Simulation summary

compound, symmetry, case, theory, remark, result
La₂OTe₂, "Ibam, no. 72", holes, HSE06 with spin–orbit coupling, -, Seebeck coefficient at 300 K and a carrier concentration of 1e+18 cm⁻³ 379 μV K⁻¹; Seebeck coefficient at 300 K and a carrier concentration of 1e+19 cm⁻³ 192 μV K⁻¹; Seebeck coefficient at 300 K and a carrier concentration of 1e+20 cm⁻³ 63 μV K⁻¹; Seebeck coefficient at 300 K and a carrier concentration of 1e+21 cm⁻³ 27 μV K⁻¹
Al₂GeSe, "I4̄2d, no. 122", holes, HSE06 with spin–orbit coupling, -, Seebeck coefficient at 300 K and a carrier concentration of 1e+18 cm⁻³ 621 μV K⁻¹; Seebeck coefficient at 300 K and a carrier concentration of 1e+19 cm⁻³ 423 μV K⁻¹; Seebeck coefficient at 300 K and a carrier concentration of 1e+20 cm⁻³ 234 μV K⁻¹; Seebeck coefficient at 300 K and a carrier concentration of 1e+21 cm⁻³ 78 μV K⁻¹
potassium trivanadate, "P2₁/m, no. 11", electrons, HSE06 with spin–orbit coupling, -, Seebeck coefficient at 300 K and a carrier concentration of 1e+18 cm⁻³ -648 μV K⁻¹; Seebeck coefficient at 300 K and a carrier concentration of 1e+19 cm⁻³ -450 μV K⁻¹; Seebeck coefficient at 300 K and a carrier concentration of 1e+20 cm⁻³ -252 μV K⁻¹; Seebeck coefficient at 300 K and a carrier concentration of 1e+21 cm⁻³ -71 μV K⁻¹
Mg(H₂PO₄)₂·4H₂O, "P1̄, no. 2", holes, r2SCAN with spin–orbit coupling, "The holes are so heavy that they may hop rather than move in bands, which the calculation assumes", Seebeck coefficient at 300 K and a carrier concentration of 1e+18 cm⁻³ 737 μV K⁻¹; Seebeck coefficient at 300 K and a carrier concentration of 1e+19 cm⁻³ 538 μV K⁻¹; Seebeck coefficient at 300 K and a carrier concentration of 1e+20 cm⁻³ 339 μV K⁻¹; Seebeck coefficient at 300 K and a carrier concentration of 1e+21 cm⁻³ 131 μV K⁻¹
SrInAlTe4, P4/nbm, electrons, HSE06 with spin–orbit coupling, -, Seebeck coefficient at 300 K and a carrier concentration of 1e+18 cm⁻³ -322 μV K⁻¹; Seebeck coefficient at 300 K and a carrier concentration of 1e+19 cm⁻³ -143 μV K⁻¹; Seebeck coefficient at 300 K and a carrier concentration of 1e+20 cm⁻³ -50 μV K⁻¹
CaSn2O5, P-1, holes, r2SCAN with spin–orbit coupling, -, Seebeck coefficient at 300 K and a carrier concentration of 1e+18 cm⁻³ 743 μV K⁻¹; Seebeck coefficient at 300 K and a carrier concentration of 1e+19 cm⁻³ 544 μV K⁻¹; Seebeck coefficient at 300 K and a carrier concentration of 1e+20 cm⁻³ 348 μV K⁻¹; Seebeck coefficient at 300 K and a carrier concentration of 1e+21 cm⁻³ 164 μV K⁻¹
cesium permanganate, "Pnma, no. 62", electrons, HSE06 with spin–orbit coupling, "The electrons are so heavy that they may hop rather than move in bands, which the calculation assumes", Seebeck coefficient at 300 K and a carrier concentration of 1e+18 cm⁻³ -752 μV K⁻¹; Seebeck coefficient at 300 K and a carrier concentration of 1e+19 cm⁻³ -554 μV K⁻¹; Seebeck coefficient at 300 K and a carrier concentration of 1e+20 cm⁻³ -359 μV K⁻¹; Seebeck coefficient at 300 K and a carrier concentration of 1e+21 cm⁻³ -177 μV K⁻¹
Ca₃LaRhO₆, "R3̄c, no. 167", holes, r2SCAN with spin–orbit coupling, -, Seebeck coefficient at 300 K and a carrier concentration of 1e+18 cm⁻³ 720 μV K⁻¹; Seebeck coefficient at 300 K and a carrier concentration of 1e+19 cm⁻³ 522 μV K⁻¹; Seebeck coefficient at 300 K and a carrier concentration of 1e+20 cm⁻³ 324 μV K⁻¹; Seebeck coefficient at 300 K and a carrier concentration of 1e+21 cm⁻³ 131 μV K⁻¹